unmodified titanium (0001), ordered monolayer of the amine C6H7N (R-NH2 → RNH2*, R = phenyl), 3.37 molecules per nm², 1 per cell
functional: optB88-vdW on rev-vdW-DF2 geometries
remark: not checked against measurements; r2SCAN+rVV10's magnetism here may be an artefact; a ring has leant over, and binds through its carbons; without spin, though the layer may be magnetic
monolayer formation energy per molecule from the uncoated substrate and the vapor (negative values favorable): -2.96 eV

CaF2 (Fm-3m), C on F's site
functional: DD-RSH-CAM
E_ZPL (electron capture, initial charge +3): 6.83 eV
E_rel (e⁻ capture at q = +3): 5.28 eV
⟨ħω⟩ (e⁻ capture, initial q = +3): 9 meV
lower bound on the Huang–Rhys factor S for electron capture in charge state +3: 603.0
classical barrier height Eb for radiationless electron capture at defect charge +3: 0.11 eV
photoluminescence peak energy for radiative recombination of a conduction-band electron with the defect in charge state +3: 1.54 eV

zinc-blende-type ZnO alloyed with Li and Y at cation fractions of 8.33% and 8.33%, respectively, stress-free, one quasi-random Zn40Li4Y4O48 cell
functional: DFT-PBEsol
remark: not checked against measurements
a-axis length: 4.585 Å

gaseous SeMe(NiPr2), name: (diisopropylamido)(methyl)selenium
functional: binary-encounter-Bethe (BEB) theory on Hartree-Fock orbitals with an ωB97M-V threshold
remark: not checked against measurements
kiz (Maxwellian, Te = 2 eV): 9.6e-16 m³/s
kiz (Maxwellian, Te = 3 eV): 6.2e-15 m³/s
kiz (Maxwellian, Te = 5 eV): 3.6e-14 m³/s
kiz (Maxwellian, Te = 10 eV): 1.8e-13 m³/s